DFT results

- CaSnS2(001) surface in P4/nmm, t_film = 11.4 Å: DFT-r2SCAN ionisation energy 4.3 eV
- Ti2Pd2GaBi(110) surface in I-42d, t_film = 4.3 Å: optB88-vdW ionisation energy 4.2 eV
- CsPbAs(010) surface in R3m, t_film = 19.6 Å: DFT-HSE06 ionisation energy 2.9 eV
- CdZn4Se2Te3 in Cm, (010) surface, 6.3 Å film: optB88-vdW ionisation energy 5.6 eV
- Sr3SeTe2(001) surface in Immm, t_film = 20.6 Å: DFT-HSE06 ionisation energy 4.8 eV
- Hf2Zr3Se10 in C2/m, nanosheet, number of layers: 2: N12-SX ionisation energy 6.0 eV
- AuCoF6, nanosheet: DFT-HSE06 ionisation energy 10.3 eV
- Cs2PdHgCl6 in I4/mmm, (100) surface, 7.4 Å film: HSE03 ionisation energy 6.8 eV
- Ge3SeTe2(11-20) surface in P3m1, t_film = 6.1 Å: DFT-HSE06 ionisation energy 5.3 eV
- scandium tribromide, Te on the Br site (Te_Br) in a sheet, 1 in every 24 substituted: r2SCAN+rVV10 ionisation energy 6.7 eV
- K2HSBr in P21/m, (010) surface, 14.4 Å film: DFT-PBEsol ionisation energy 4.9 eV
- Cu2InGaSe2Te2 in C2, (100) surface, 8.8 Å film: DFT-r2SCAN ionisation energy 4.8 eV
- FeWO4Cl in P4/nmm, nanosheet, number of layers: 2: TASK (remark: not the ground state) ionisation energy 8.8 eV
- BiAsS3(010) surface in Pnma, t_film = 3.8 Å: DFT-r2SCAN ionisation energy 5.7 eV
- Ge2SnF8, nanosheet: DFT (LDA) ionisation energy 7.5 eV
- Cd5Se3Te2(100) surface in I-4m2, t_film = 4.4 Å: DFT-HSE06 ionisation energy 6.0 eV